DFT results

compound, space group, functional, remark, result
KLi2Ga2Ge2, R-3m, r2SCAN, -, free-carrier plasma energy without interband screening 2.39 eV; lowest unscreened intraband plasma energy over electric-field directions 1.53 eV; energy of the lowest plasmon mode 12.47 eV; interband absorption onset energy 0.40 eV; total solar absorptance of an opaque surface 59 %; luminous transmittance of a 10 nm thick film 27 %
Pd2InSb, P-6m2, r2SCAN, "metallic, and in good metals electrons carry most of the heat", bulk-to-shear modulus ratio 3.78; longitudinal sound velocity 4.10 km/s; transverse wave speed cT 1.81 km/s; Debye sound velocity vD 2.05 km/s; TD 224 K; theoretical minimum κL 0.58 W/m-K
orthorhombic F8 Mg2 Sr1 V1, "Cmmm, no. 65", r2SCAN+U, -, second-order elastic constant C11 196 GPa; second-order elastic constant C12 14.5 GPa; second-order elastic constant C13 87.7 GPa; second-order elastic constant C22 194 GPa; second-order elastic constant C23 30.8 GPa; second-order elastic constant C33 150 GPa
Zr2TaAl, P4/mmm, r2SCAN, -, average Bader volume of Zr 16.9 Å³; average Bader volume of Ta 24.3 Å³; average Bader volume of Al 21.7 Å³
orthorhombic Fe6 Ga1 Ti1, "Cmmm, no. 65", r2SCAN, -, Re εr at 633 nm wavelength 2.5; imaginary part of the relative permittivity at 633 nm 19
tetragonal Ir1 Zn2, "P4/mmm, no. 123", r2SCAN, -, average Bader charge of Ir -0.92 e; average Bader charge of Zn 0.46 e
tetragonal Ir1 La1 Zr1, "P4/nmm, no. 129", r2SCAN, -, ratio of absorption cross-section to particle volume for a small sphere suspended in water at wavelengths of 400 to 700 nm 14 μm²/μm³; ratio of absorption cross-section to particle volume for a small sphere suspended in water at wavelengths of 700 to 1350 nm 6.7 μm²/μm³
triclinic C6H6N4O3Pb, "P-1, no. 2", r2SCAN+rVV10, -, theoretical energy band gap 2.73 eV
trigonal F6 La1 Na1 Sr1, "P3, no. 143", r2SCAN shifted to the HSE06 gap, -, "optical absorption edge at 1 μm⁻¹ (direct transitions only) 9.48 eV; theoretical onset–gap separation (E_onset − E_gap) 0.01 eV; optical absorption edge at 10 μm⁻¹ (direct transitions only) 9.63 eV; linear absorption coefficient (direct transitions, 589 nm) 0.00 per μm; η_max of an ideal 0.5 μm thick solar cell (direct transitions only) 0.0 %"
monoclinic C20H14Cl2, "P21/c, no. 14", r2SCAN + spin-orbit coupling, -, spin-splitting energy ΔE (VB) 0.00 meV; valence-band spin-splitting constant 0.00 eV Å; conduction-band spin splitting Δc 0.00 meV; conduction-band spin-splitting coefficient α 0.00 eV Å
rhombohedral Sb2 Sc1 Zr1, "R-3m, no. 166", r2SCAN+rVV10, -, second-order elastic constant C11 142 GPa; second-order elastic constant C12 44.1 GPa; second-order elastic constant C13 68.8 GPa; second-order elastic constant C33 121 GPa; second-order elastic constant C44 69.6 GPa; second-order elastic constant C14 30.8 GPa
hexagonal Dy1 Mn6 Sn6, "P6/mmm, no. 191", r2SCAN, 4f levels left out, theoretical energy band gap 0.00 eV